First-principles data

[DFT (r2SCAN)] NaZnAsO4 [I-4], +2% uniaxial strain along [100]: total energy per atom referenced to zero strain = 0.570 meV per atom, tension-positive uniaxial stress = 0.652 GPa
[rev-vdW-DF2] GaBNP [P3m1], -4.5% (10-10) biaxial strain: total energy per atom referenced to zero strain = 68.29 meV per atom, mean in-plane stress σ_∥ (positive = tensile) = -21.73 GPa
[PET-OMAD-S (machine-learned potential)] SnCa2Te3 [Immm], -2% strain applied along the [010] axis: total energy per atom referenced to zero strain = 4.432 meV per atom, tension-positive uniaxial stress = -2.348 GPa
[r2SCAN+rVV10] half-Heusler FeTaSb [F-43m], +0.8% (111) biaxial strain: total energy per atom referenced to zero strain = 2.153 meV per atom, mean in-plane stress σ_∥ (positive = tensile) = 2.504 GPa
[GFN1-xTB (tight binding)] cubic Si3N4, sheared by +3.6% between the [001] and [110] axes: total energy per atom referenced to zero strain = 7.502 meV per atom, shearing stress = 7.397 GPa
[rMS-RPBEl] Al2O3 [R3m], +2.4% biaxial strain in the (10-10) plane: total energy per atom referenced to zero strain = 10.47 meV per atom, mean in-plane stress σ_∥ (positive = tensile) = 7.586 GPa
[PET-MAD-S 1.6 (machine-learned potential)] Hg4Se3Te [R3m], biaxially strained by +2.4% in the (11-20) plane, cell otherwise fixed: total energy per atom referenced to zero strain = 10.57 meV per atom, mean in-plane stress σ_∥ (positive = tensile) = 2.138 GPa
[DFT (r2SCAN)] Sn2GeSi [P-4m2], -1.5% (001) biaxial strain: total energy per atom referenced to zero strain = 4.363 meV per atom, mean in-plane stress σ_∥ (positive = tensile) = -1.644 GPa
[DFT (LDA)] CsKNaSb [P-3m1], -1.5% uniaxial strain along [11-20]: total energy per atom referenced to zero strain = 0.770 meV per atom, tension-positive uniaxial stress = -0.435 GPa
[PET-OMAD-S (machine-learned potential)] D0a Ni3Nb, +2% strain applied along the [010] axis: total energy per atom referenced to zero strain = 3.739 meV per atom, tension-positive uniaxial stress = 4.959 GPa
[PET-MAD-S 1.6 (machine-learned potential)] PNO [I212121], -2% biaxial strain in the (010) plane: total energy per atom referenced to zero strain = 5.867 meV per atom, mean in-plane stress σ_∥ (positive = tensile) = -3.983 GPa
[r2SCAN+SOC] HgCaCl2 [R-3m], sheared by +1.12% between the [0001] and [11-20] axes: total energy per atom referenced to zero strain = 0.026 meV per atom, shearing stress = 0.023 GPa